Simulation summary

Mg3Rh3Sn in R-3m, no. 166, Sn-119 Mossbauer data; r²SCAN; δ(Sn) relative to CaSnO3 or SnO2: 1.48 mm/s; nuclear quadrupole splitting of Sn: -1.22 mm/s; principal EFG component V_zz at the Sn site: 14.7 ×10²¹ V/m²; asymmetry parameter of the electric field gradient at Sn: 0.00
ZnIn2SnSb4 in I-42m, no. 121, Sn-119 Mossbauer data; r2SCAN+rVV10; δ(Sn) relative to CaSnO3 or SnO2: 1.97 mm/s; nuclear quadrupole splitting of Sn: -0.08 mm/s; principal EFG component V_zz at the Sn site: 0.94 ×10²¹ V/m²; asymmetry parameter of the electric field gradient at Sn: 0.00